{"formula": "aminated m-HfO2(001) with 3.8 bridging NH2/nm² and 3.8 bridging OH/nm²", "case": "C atom (in C4F5; bonded to 2 C, and to O of the surface) of reacted hexafluorobutadiene (split into C4F5 (on O) and F (on Hf)), 0.95 nm⁻² coverage", "xc": "r2SCAN ΔSCF on r2SCAN+rVV10 geometries", "remark": "its lab check passed, but had no case like this; the surface is metastable, as it has a lower form; other products may be lower", "BE(C 1s) relative to E_vac of the surface prior to adsorption (single-line experimental calibration) [eV]": 291.09}
{"formula": "Cl substituting for Co at the coincidence interface of Si-terminated CoSi2(111) with Ti(0001)", "case": "solute coverage 1 atom per 0.86 nm², 7:12 coincidence cell, 10.9° rotation, Ti strained -2.2% and -2.2%", "xc": "PBEsol", "remark": "not checked against measurements; an idealized interface, with no sites tried inside the Ti; the partner has distorted; a lower, rearranged form isn't counted; may depend strongly on the coverage; the interface was relaxed in a higher electronic state", "energy of the solute at its most stable segregation site minus that on a substitutional site in bulk CoSi2 [eV]": -0.64}
{"formula": "amorphous tin zinc oxide (Sn:Zn = 1:1 in atomic ratio) with interstitial hydrogen", "xc": "HISS", "remark": "a learned potential made the glass; not checked against measurements; some of its traps are shallow in r2SCAN, and may ionise in a larger cell", "site-to-site standard deviation of the energy difference between the OH configuration with two adjacent trapped electrons and the hydride configuration (q = -1) [eV]": 0.41}
{"formula": "amorphous Ga-Zn oxide (Ga:Zn = 2:1)", "case": "O atom (bonded to 2 Ga and 1 Zn; 3.59 Å from the defect) at interstitial H (charge -1; as a hydroxyl; nearest metals Ga at 2.4 Å, Ga at 2.6 Å, Ga at 2.8 Å, Ga at 2.9 Å and Ga at 3.1 Å)", "xc": "r²SCAN", "remark": "such values missed their lab check; a learned potential made the glass; metals trap two of the electrons", "electric quadrupole coupling constant C_Q of the O-17 nucleus [MHz]": 5.75, "quadrupole asymmetry parameter η": 0.17}
{"formula": "gaseous SbMe2(OSiMe3)⁻", "case": "doublet, anion of: dimethyl(trimethylsiloxo)antimony", "xc": "ωB97X-D3(BJ)", "remark": "the ion is at best metastable", "distance between the central Sb atom and a coordinating C atom [angstrom]": 2.152, "Sb–O distance [angstrom]": 2.486, "carbon–antimony–carbon angle [degrees]": 95, "smallest C–Sb–O valence angle [degrees]": 80, "max. bond angle C-Sb-O [degrees]": 82}
{"formula": "a-InZnO (In:Zn = 5:1)", "case": "O atom (bonded to 4 In at 2.13 to 2.30 Å), pristine structure from quench run 5", "xc": "HSE06 on r2SCAN geometries", "remark": "such values missed their lab check; a learned potential made the glass", "electric quadrupole coupling constant C_Q of the O-17 nucleus [MHz]": -1.55}
{"formula": "anatase TiO2", "sg": "I41/amd", "case": "Co on Ti's site, charge +1, spin 1, about Cs symmetry, nucleus: O with 1 Co at 1.90 Å and 2 Ti at 1.92 to 1.98 Å, 1.9 Å from the atom with the most spin, mean of 2 alike", "xc": "PBEsol on HSE06 geometries", "remark": "a lower, rearranged state exists; another electronic state than HSE06's", "isotropic ¹⁷O hyperfine constant A_iso [MHz]": -1.03, "anisotropic ¹⁷O hyperfine coupling constant b (A∥ = a + 2b) [MHz]": 0.99, "¹⁷O nuclear quadrupole coupling e²Qq/h [MHz]": -5.58, "∫(ρ↑ − ρ↓) dV over the atom's Voronoi cell [electrons]": -0.017}
{"formula": "an O dangling bond (backed by one Al) with Cl in place of the O near the interface of amorphous Al2O3 on monolayer WSe2", "case": "1.2 Å into the amorphous Al2O3 from interface 2", "xc": "HSE06+D3(BJ)", "remark": "one site in one model; the defect moves or rebonds away from this site; includes a wider rearrangement of the stack; not checked against measurements", "passivation reaction energy (negative if exothermic) exchanging atoms with Cl2 molecules and O2 molecules (Fermi level at mid-gap of monolayer WSe2) [eV]": 0.91}
{"formula": "amorphous In-Ga-Zn oxide (In:Ga:Zn = 10:1:1)", "case": "O atom (bonded to 2 In and 1 Ga; 3.57 Å from the defect) at an O vacancy with one H 2.5 Å away (charge -1; as H on metal; the missing O was bonded to 3 In and 1 Ga; the metals nearest to the vacant site are Ga at 1.6 Å, In at 2.1 Å, In at 2.2 Å, In at 2.4 Å and In at 3.6 Å)", "xc": "r²SCAN", "remark": "not checked against measurements; a learned potential made the glass; the structure isn't a minimum in HSE06; metals trap two of the electrons, and in HSE06 such forms are almost never as stable as charge +1; without the cell's charged background, about 0.2 eV higher per unit of positive charge; with the core hole its sign may differ", "O 1s BE shift (initial state only) vs. mean O BE of the defect-free film [eV]": -0.09, "initial-state contribution to the O 1s binding energy shift, referenced to the same atom with no defect present [eV]": -0.07}
{"formula": "rutile SnO2", "sg": "P4_2/mnm, #136", "case": "Co_i, at the lowest point of the migration energy curve", "xc": "PBEsol", "remark": "not checked against measurements", "relaxation volume ΔV_rel of the +3 charge state, Fermi energy at the valence band edge [Å3]": 6.5, "relaxation volume for q = +3, E_F at the CBM [Å3]": 32.2}
{"formula": "splitting of surface-bound PH into adsorbed hydrogen and phosphorus atoms on Cu(111)", "xc": "RPBE//rev-vdW-DF2", "remark": "not checked against measurements", "reaction energy with each species adsorbed separately [eV]": -0.05}
{"formula": "HfC", "sg": "Fm-3m, #225", "case": "migration of the Au interstitial", "xc": "PBEsol on r2SCAN geometries", "remark": "not checked against measurements", "barrier to long-range 3D migration [eV]": 3.11, "highest saddle-point energy along the Au diffusion path relative to bulk Au [eV]": 11.09, "energy of the true interstitial relative to the lowest-energy configuration, in which it occupies a host site [eV]": 2.37, "diffusion barrier between interstitial sites, excluding paths that rest on a host atom's site [eV]": 0.74}
{"formula": "2H-AlN", "case": "Ca_Al-Zn_Al pair, charge +1, spin 3/2, about Cs symmetry, nucleus: Al with 4 N at 1.86 to 1.89 Å, 3.97 Å from the atom with the most spin, mean of 2 alike", "xc": "HSE06", "remark": "a state with opposed spins is lower; the ground state is unsure; the isotropic part lacks core polarization", "isotropic component of the aluminum-27 hyperfine interaction [MHz]": -8.36, "b(²⁷Al) = (A_∥ − A_iso)/2 [MHz]": 0.26}
{"formula": "wurtzite GaN", "case": "Al_Ga-Fe_Ga pair, charge 0, spin 5/2, about C1 symmetry, nucleus: Ga with 4 N at 1.94 to 1.95 Å, 3.18 Å from the atom with the most spin, the higher in isotropic coupling's size of 2 such", "xc": "r2SCAN on HSE06 geometries", "C_Q(⁶⁹Ga) [MHz]": -2.43, "∫(ρ↑ − ρ↓) dV over the atom's Voronoi cell [electrons]": 0.011}
{"formula": "amorphous In-Zn oxide (In:Zn = 1:5)", "case": "O atom (bonded to 4 Zn at 1.92 to 1.98 Å), defect-free, quenched sample 6", "xc": "r²SCAN", "remark": "such values missed their lab check; a learned potential made the glass; the sign means little, as η is near 1", "electric quadrupole coupling constant C_Q of the O-17 nucleus [MHz]": -2.17, "quadrupole asymmetry parameter η": 0.95}
{"formula": "layered hexagonal polymorph of Al0.75Sc0.25N (kept unbuckled) containing 2.08% hafnium in its cation sublattice and 2.08% carbon in its anion sublattice", "case": "zero pressure, one Al35Sc12HfCN47 SQS", "xc": "r2SCAN+rVV10", "effective coordination number (ECN) of Al": 4.6, "mean interatomic distance from Al to its bonded neighbors [angstrom]": 1.972, "effective coordination number (ECN) of Sc": 4.9, "mean interatomic distance from Sc to its bonded neighbors [angstrom]": 2.105, "effective coordination number (ECN) of Hf": 4.7, "mean interatomic distance from Hf to its bonded neighbors [angstrom]": 2.089}
{"formula": "sinoite (Si2N2O)", "case": "B_Si-N_O pair, charge -1, spin 1/2, about C1 symmetry, nucleus: N with 3 Si at 1.71 to 1.74 Å, 2.72 Å from the atom with the most spin", "xc": "PBEsol on HSE06 geometries", "¹⁴N Fermi contact hyperfine constant [MHz]": 7.79, "dipolar hyperfine coupling T of ¹⁴N (A∥ = A_iso + 2T) [MHz]": 2.51, "e²Qq/h (¹⁴N) [MHz]": -1.90, "∫(ρ↑ − ρ↓) dV over the atom's Voronoi cell [electrons]": 0.047}
{"formula": "MoP", "sg": "P-6m2, #187", "case": "migration of the C interstitial, easiest diffusion direction, lying in (001)", "xc": "r2SCAN + harmonic transition-state theory", "remark": "not checked against measurements; most of the impurity would be trapped at vacancies, so a measured diffusivity would be lower", "base-10 logarithm of the diffusivity D (m²/s) at 100 °C": -21.1, "base-10 logarithm of the diffusivity D (m²/s) at 400 °C": -14.7, "base-10 logarithm of the diffusivity D (m²/s) at 800 °C": -11.7, "apparent activation energy of the diffusion coefficient at 400 °C [eV]": 1.07, "log₁₀ of the diffusivity prefactor in m²/s at 400 °C": -6.7}
{"formula": "reactant complex of the gas-phase protolysis Ni(tmeda)Cl2 + (CH3)2NNH2 → Ni(CH3N(CH3)NH)(tmeda)Cl + HCl", "case": "triplet; tmeda: tetramethylethylenediamine", "xc": "ωB97X-D3(BJ)", "interatomic distance R(Ni-Cl) for the bond cleaved during the reaction [angstrom]": 2.30, "Ni-Cl MBO (bond broken on reaction)": 0.68, "interatomic distance R(H-N) for the bond cleaved during the reaction [angstrom]": 1.02, "H-N MBO (bond broken on reaction)": 0.97, "r_Ni–N (bond formed during the reaction) [angstrom]": 2.26, "nickel-nitrogen bond order from Mayer analysis for the bond that the reaction forms": 0.32}
{"formula": "interstitial O in amorphous In-Ga-Zn-O with an In:Ga:Zn atomic ratio of 1:2:1", "case": "site hosting a peroxide anion at net defect charge 0, cation–O distances 1.87 Å (Ga) and 2.22 Å (Zn) for one atom, 1.96 Å (Zn) and 2.15 Å (In) for the other", "xc": "HSE06", "remark": "a learned potential made the glass; not checked against measurements, and a related check on crystals missed; a single hole may be bound too weakly; one site in one model; includes a lasting rearrangement of the glass", "U_eff [eV]": -0.68}
{"formula": "TaF5 adsorbed on Cl-terminated Si(100)-(2×1) with one Cl per dimer atom", "case": "adsorbed without dissociation, 0.85/nm²", "xc": "RPBE-D3//r2SCAN+rVV10", "remark": "not checked against measurements; counts from the monomer, though the vapour can be largely dimers; at best metastable, as a reacted form is lower in r2SCAN+rVV10", "adsorption energy (negative if bound) [eV]": -0.04}
{"formula": "[Hf(C7H4O3)(H2O)6]2+ (solvent: water)", "case": "square antiprismatic, singlet, ligand bound by 1 carboxyl O and 1 phenolic O; ligand, in any protonation state: salicylate", "xc": "B3LYP-D4/C-PCM with no outer waters", "O–H bond length of the H with the most positive partial charge [angstrom]": 0.972, "zero point energy E_ZP [kJ/mol]": 648.8, "coordination number of hafnium": 8}
{"formula": "6-layer stack of BN in Ab Bc Ab Ca Bc Ca stacking", "case": "stacking listed bottom to top, anions in uppercase", "xc": "rev-vdW-DF2", "remark": "not checked against measurements", "lattice constant a (taken from the isolated layer and kept fixed) [angstrom]": 2.509, "dipole potential step (upper vacuum relative to lower vacuum) [mV]": -149.9, "2D polarization P_z (+z upward, normal to the layers) [pC/m]": -1.327}
{"formula": "a-GaZnO (Ga:Zn = 1:5)", "case": "Ga atom (bonded to 4 O; 3.23 Å from the defect) at interstitial H (charge +1; as a hydroxyl; nearest metals Zn at 2.4 Å, Ga at 2.5 Å, Zn at 2.6 Å, Zn at 2.6 Å and Zn at 2.8 Å)", "xc": "r²SCAN", "remark": "such values missed their lab check; a learned potential made the glass; includes a lasting rearrangement of the glass", "NQCC C_Q for Ga-71 [MHz]": -4.6, "quadrupole asymmetry parameter η": 0.09}
{"formula": "Ru(0001), with a quarter layer of O in hcp hollows (2×2)", "case": "band of the C-C stretch of CH3 bonded to C (mixed with the skeletal bend at C bonded to three C and Pt; skeletal bend at Pt bonded to seven C and two Ru; one mode per cell) at the reacting site after the step Pt(MeCp)Me3 → Pt(MeCp)Me2* + Me*, 1.0 nm² cell", "xc": "r2SCAN+rVV10", "remark": "not checked against measurements; the product may have lower forms", "IR intensity per cell from the dynamic dipole normal to the surface [km/mol]": 0.2}
{"formula": "clean (110) surface of molybdenum", "case": "gain peak (mostly the antisymmetric C-H stretch of CH3 bonded to C; the higher in wavenumber of 2 such) in the infrared difference spectrum (after less before, reacting groups only, field normal to the surface, 20 cm-1 line width) of the step Ru(dmbd)(CO)3 → Ru(dmbd)(CO)2* + CO* (dmbd = 2,3-dimethylbutadiene), cell area 1.1 nm²", "xc": "r2SCAN+rVV10", "remark": "such values missed their lab check in r2SCAN+rVV10; the product may have lower forms", "harmonic vibrational frequency [cm^-1]": 3081}
{"formula": "a-InGaO (In:Ga = 2:1)", "case": "O atom (bonded to 4 In; 2.83 Å from the defect) at interstitial H (charge +1; as a hydroxyl; nearest metals In at 2.5 Å, In at 2.7 Å, Ga at 2.7 Å, In at 2.7 Å and In at 2.9 Å)", "xc": "LAK on r2SCAN geometries", "remark": "such values missed their lab check; a learned potential made the glass", "electric quadrupole coupling constant C_Q of the O-17 nucleus [MHz]": 3.87}
{"formula": "the reaction Ni(CH3CH(CH2)CH3)Cl* → NiCl* + CH3CH(CH2)CH3* on Al-terminated NiAl(100)", "xc": "harmonic transition-state theory on r2SCAN+rVV10//rev-vdW-DF2", "remark": "the same calculation in rev-vdW-DF2 missed its lab check on barriers; the saddle has no imaginary mode on a rigid slab", "log10 k_fwd (s⁻¹) at 200 °C": 7.5, "log10 k_fwd (s⁻¹) at 300 °C": 8.4, "log10 k_fwd (s⁻¹) at 400 °C": 9.1, "300 °C reverse rate constant per site at unit coverages, log10(k/s⁻¹)": 7.1}
{"formula": "near-interfacial Si-site C in the SiO2/4H-SiC(1-100) system", "case": "0.3 Å into the amorphous SiO2 from interface 1, at a site bonded to 1 C + 3 O, Fermi level at the VBM of 4H-SiC, against graphite and Si", "xc": "HISS", "remark": "one site in one model; involves a charge that breaks a bond of the interface's own; not checked against measurements", "E_f (q = -1) [eV]": 9.78}
{"formula": "zinc blende AlN with Li on 12.5% of the cation sites and Hf on 25% of the cation sites", "case": "stress-free, one quasi-random Al30Hf12Li6N48 cell", "xc": "r2SCAN+rVV10", "effective coordination number (ECN) of Al": 3.8, "mean interatomic distance from Al to its bonded neighbors [angstrom]": 1.898, "effective coordination number (ECN) of Li": 3.6, "mean interatomic distance from Li to its bonded neighbors [angstrom]": 2.068, "effective coordination number (ECN) of Hf": 3.9, "mean interatomic distance from Hf to its bonded neighbors [angstrom]": 2.039}
{"formula": "amorphous In-Ga-Zn oxide (In:Ga:Zn = 2:3:1)", "case": "Ga atom (bonded to 4 O; 3.74 Å from the defect) at interstitial H (charge -1; as H on metal; nearest metals Ga at 1.5 Å, Ga at 2.4 Å, Ga at 2.8 Å, Ga at 3.1 Å and Ga at 3.3 Å)", "xc": "LAK on r2SCAN geometries", "remark": "such values missed their lab check; a learned potential made the glass; usually not the lowest form at this charge; includes a lasting rearrangement of the glass; the sign means little, as η is near 1", "NQCC C_Q for Ga-71 [MHz]": 13.1}
{"formula": "wurtzite BeO", "case": "B_Be-V_Be pair, charge -1, Cs symmetry, local vibrational mode: the only one, mainly a stretch of O-B", "xc": "r²SCAN", "remark": "may lie within the host's longitudinal optical band", "fractional contribution of the defect's boron atom to the kinetic energy of the mode": 0.51, "fraction of the mode's kinetic energy on one O atom 1.42 Å from the defect B atom": 0.17, "angle between the c axis and the displacement of the defect B atom [degrees]": 11}